DFT results

## Hf₂VCN₂ (space group Imm2, no. 44)
PBEsol results
remark: not the ground state; doubtful
formation energy: -1.41 eV per atom

## Hf₃SiO₈ (space group Cmmm, no. 65), (010) facet, film thickness 9.9 Å
PBE results
remark: doubtful: it includes the strain energy of another functional's geometry
surface energy: 0.95 J/m²

## Ti₃W (space group Fm3̄m, no. 225)
EAM (force field) results
volume: 17.2 Å³ per atom

## WMo₆ (space group C2/m, no. 12), (001) facet, film thickness 5.2 Å
RPBE results
remark: doubtful: it includes the strain energy of another functional's geometry
surface energy: 3.08 J/m²

## Ga₂Al₂As₃Sb (space group R3m, no. 160), neutral aluminum monovacancy (next to 1 As and 3 Sb), 32-atom host supercell
PW91 results
calculated gap between filled and empty levels: 0.000 eV

## alpha-Ti (space group P63/mmc), Ta substituting for Ti, 1 in 36
PBE results
remark: doubtful: the average over energy may be far from the value at the Fermi level itself, and can even change the other way
density of states within about 0.4 eV of the Fermi level: 1.278 states/eV per atom

## TaNb₄N₅ (space group P6̄m2, no. 187)
PET-OMAD-S (machine-learned potential) results
shear modulus (Hill average): 189.7 GPa
Young's modulus (Hill average): 470.0 GPa
elastic constant C11: 524.5 GPa
elastic constant C12: 175.1 GPa
elastic constant C13: 157.7 GPa
elastic constant C33: 685.6 GPa

## Ag₃PS₃ (space group R3c, no. 161)
PBEsol results
volume: 20.0 Å³ per atom

## GaAlN2 (space group Cm), neutral Ga interstitial, 48-atom cell, from the pure elements
r2SCAN+D3(BJ)-ATM results
formation energy: 9.50 eV

## RhAl₃ (space group P4/mmm, no. 123), (110) facet, film thickness 6.0 Å
PBEsol results
surface energy: 1.67 J/m²

## CsTlI₂ (space group P3̄m1, no. 164), (101̄0) facet, film thickness 9.0 Å
PBE results
ionization energy: 5.53 eV

## Ge₃Sn (space group P3m1, no. 156), neutral tin monovacancy (site 2 of 2), in the germanium-rich limit, using a cell of 32 atoms
PBE results
formation energy: 0.62 eV

## Heusler LiAg₂Sn, (110) facet, film thickness 9.3 Å
PBE results
work function: 4.08 eV

## Ga₆PNAs₃Sb (space group Cm, no. 8)
RPBE results
density of states within about 0.4 eV of the Fermi level: 0.084 states/eV per atom

## ScAlPAs (space group Pmn2₁, no. 31), neutral aluminum interstitial, 32-atom simulation cell, with respect to the elemental phases
PBEsol results
formation energy: -0.06 eV

## WC-type niobium nitride, neutral niobium monovacancy, in the niobium-rich limit, using a cell of 54 atoms
PBE results
formation energy: 3.37 eV

## ScGaAl2O6 (space group R3), neutral Al vacancy (site 1 of 2), 40-atom cell, from the pure elements
r2SCAN results
formation energy: 12.89 eV

## BaCa₃Ti₄O₁₂ (space group Im3̄m, no. 229)
PBEsol+U results
remark: doubtful: it includes the strain energy of another functional's geometry
energy of mixing from BaTiO3 and CaTiO3 in the Pm-3m structure: 6.842 meV/atom

## anti-Ruddlesden-Popper Ca₄P₂O
PBEsol0 results
calculated smallest direct gap: 2.955 eV

## hexagonal tantalum disilicide, (0001) facet, film thickness 4.4 Å
PBE results
remark: doubtful: it includes the strain energy of another functional's geometry
surface energy: 2.23 J/m²

## Sc₃InN₄ (space group P4/mmm, no. 123)
r2SCAN results
lattice constant a: 3.206 Å
lattice constant c: 9.118 Å

## NiZnSb (space group F-43m)
PBEsol results
formation energy: -0.23 eV per atom

## LiCrO₂ (lithium chromium oxide) (space group C2/m, no. 12), nitrogen-for-oxygen substitution, 1 in every 16 substituted
r2SCAN results
remark: doubtful: it includes the strain energy of another functional's geometry
substitution energy: 4.10 eV

## W₃Mo₂ (space group Fmmm, no. 69)
PBEsol results
formation energy: 0.00 eV per atom